O vacancy near the interface of SiO2 on the polar faces of 4H-SiC (model 3), 1.7 Å into amorphous SiO₂ from interface 2 (C face, (0001̄), of 4H-SiC), site bonded to 2 Si
functional: TASK
remark: one site in one model; shallow levels aren't counted
energetically favoured defect charge q throughout the energy gap of 4H-SiC: 0.00 e